Mn4As3 in I-4m2 | r²SCAN | maximum on-site magnetic moment 4.01 μB | magnetic polarization J 0.03 T | absolute value of the spin polarization at EF 16 % | energy of the lowest non-ferromagnetic order relative to the ferromagnetic state -235 meV per magnetic atom
Li2MnO2F in C2/m, #12 | r2SCAN+U | maximum on-site magnetic moment 3.30 μB | magnetic polarization J 0.00 T | energy of the lowest non-ferromagnetic order relative to the ferromagnetic state -60 meV per magnetic atom
TaVO4 in P21212 | r2SCAN+rVV10 | maximum on-site magnetic moment 1.48 μB | magnetic polarization J 0.00 T | energy of the lowest non-ferromagnetic order relative to the ferromagnetic state -1.1 meV per magnetic atom
EuRe4B4 in P42212, #94 | r²SCAN | maximum on-site magnetic moment 6.56 μB | magnetic polarization J 0.66 T | absolute value of the spin polarization at EF 31 % | energy of the lowest non-ferromagnetic order relative to the ferromagnetic state 3 meV per magnetic atom